Simulation summary

Task: estimate the r2SCAN on HSE06 geometries result for a vacancy of N in BN (space group F-43m) (charge +2, spin 1/2, about Td symmetry, nucleus: B with 4 N at 1.55 to 1.57 Å, 2.57 Å from the atom with the most spin, mean of 12 alike) (remark: in a test radical the isotropic part was over 25% off the all-electron value).
Answer: isotropic ¹¹B hyperfine coupling constant 2.94 MHz and dipolar hyperfine coupling T of ¹¹B (A∥ = a<sub>iso</sub> + 2T) 0.68 MHz